DFT results

HSE06 run on tetragonal NaGa5S8 (P-42m) finished: calculated VBM–CBM gap = 2.73 eV
r²SCANh run on triclinic NaBe7Ge7PN16 (P1) finished: calculated VBM–CBM gap = 4.82 eV
HSE06 run on monoclinic In5P8S5 (C2) finished: calculated minimum direct band gap = 1.16 eV, calculated band gap including spin-orbit coupling = 1.14 eV
a learned potential, on slabs that it relaxed and DFT didn't run on trigonal Cs2Sc6GeTe8 (P-31m) finished: Wulff-averaged surface energy from slabs optimized by a machine learning interatomic potential without DFT relaxation = 0.40 J/m², surface area share of the dominant form in the equilibrium morphology (slabs relaxed by ML potential, not DFT) = 50 %, equilibrium crystal shape (ECS) flatness (slabs relaxed by ML potential, not DFT) = 1.61, Wulff shape elongation (MLIP-relaxed slabs, no DFT relaxation) = 1, ECS sphericity from MLFF-relaxed slabs without DFT relaxation = 0.86